DFT results

NbNi2Al (space group P4/mmm), (110) surface, 5.9 Å film by r2SCAN+rVV10 (remark: doubtful) → DOS near EF (about ±0.2 eV) 0.609 states/eV per atom
CuFePd2 (space group I4/mmm, no. 139), (100) slab, 9.7 Å film by HISS (remark: doubtful: the cells may be in different spin or electronic states, so their differences needn't come from the stated change) → DOS near EF (about ±0.2 eV) 0.200 states/eV per atom, spin polarization near the Fermi level -15.76 %, highest spin moment of any atom 3.663 Bohr magnetons
Ir2PdSn4 (space group R-3m, no. 166) by r2SCAN+D3(BJ)-ATM → DOS near EF (about ±0.2 eV) 0.400 states/eV per atom
IrTa (space group I41/amd, no. 141), (100) slab, 9.7 Å film by DFT-HSE06 → DOS near EF (about ±0.2 eV) 0.533 states/eV per atom
Pd5V2 (space group C2/c, no. 15), (001) slab, 10.4 Å film by DFT-PBEsol → DOS near EF (about ±0.2 eV) 1.046 states/eV per atom, spin polarization near the Fermi level 13.86 %, highest spin moment of any atom 1.253 Bohr magnetons
In3Mg2 (space group R-3m, no. 166) by HISS → DOS near EF (about ±0.2 eV) 0.324 states/eV per atom
Hf3Pd5 (space group P4/mmm, no. 123), (110) slab, 7.2 Å film by mBEEF (remark: doubtful) → DOS near EF (about ±0.2 eV) 0.534 states/eV per atom
GaMg2PtSr (space group I4mm, no. 107), (100) slab, 6.6 Å film by MVS (remark: doubtful) → DOS near EF (about ±0.2 eV) 0.438 states/eV per atom
MoTa (space group C2/m, no. 12), (100) slab, 4.0 Å film by DFT-PBEsol → DOS near EF (about ±0.2 eV) 1.256 states/eV per atom
IrNa2O4 (space group C2/m, no. 12), (001) slab, 5.2 Å film by TASK → DOS near EF (about ±0.2 eV) 0.570 states/eV per atom, spin polarization near the Fermi level 100 %, highest spin moment of any atom 0.486 Bohr magnetons
CuGaPt2 (space group I4/mmm, no. 139), (100) slab, 7.9 Å film by DFT (LDA) → DOS near EF (about ±0.2 eV) 0.417 states/eV per atom
In5NiY3, (10-10) slab, about 13 Å thick (on the ordered crystal's own axes), with Cd for the outermost In by HISS → DOS near EF (about ±0.2 eV) 0.417 states/eV per atom
Al5Ir4Nb (space group P4/mmm, no. 123), (110) slab, 4.2 Å film by DFT-r2SCAN → DOS near EF (about ±0.2 eV) 0.510 states/eV per atom
GeS4Sc5 (space group I4/m, no. 87), (110) slab, 11.7 Å film by DFT-HSE06 → DOS near EF (about ±0.2 eV) 0.412 states/eV per atom
Pt8Al (space group I4/mmm), (100) surface, 12.4 Å film by SG4 → DOS near EF (about ±0.2 eV) 1.163 states/eV per atom
ordered Mg0.8Zn0.2Rh (space group P4/mmm, no. 123), (110) slab, 8.7 Å film by r2SCAN+SOC → DOS near EF (about ±0.2 eV) 0.689 states/eV per atom
Fe4Co3 (space group R-3m) by DFT-r2SCAN → DOS near EF (about ±0.2 eV) 0.390 states/eV per atom, spin polarization near the Fermi level -31.88 %, highest spin moment of any atom 3.016 Bohr magnetons
SbSc2 (space group P4/nmm, no. 129), (101) slab, 11.0 Å film by DFT (LDA) → DOS near EF (about ±0.2 eV) 1.475 states/eV per atom
Zr4IrGa (space group I422), (100) surface, 16.5 Å film by r2SCAN+SOC → DOS near EF (about ±0.2 eV) 0.962 states/eV per atom
Hf3SSe2Te3 (space group R3) by rev-vdW-DF2 → DOS near EF (about ±0.2 eV) 0.219 states/eV per atom
IrNiSe4 (space group C2/m, no. 12), atomically thin sheet, 3 layers by HSEsol → DOS near EF (about ±0.2 eV) 0.392 states/eV per atom
Mg2Sn5 (space group P4/mbm, no. 127), (100) slab, 5.2 Å film by WC (remark: doubtful) → DOS near EF (about ±0.2 eV) 0.579 states/eV per atom
FeNi (space group P4/nmm, no. 129), (100) slab, 3.7 Å film by DFT-PBEsol → DOS near EF (about ±0.2 eV) 1.277 states/eV per atom, highest spin moment of any atom 2.734 Bohr magnetons
MgSc2YZn4 (space group R-3m, no. 166), (10-10) slab, 4.1 Å film by DFT-r2SCAN → DOS near EF (about ±0.2 eV) 0.898 states/eV per atom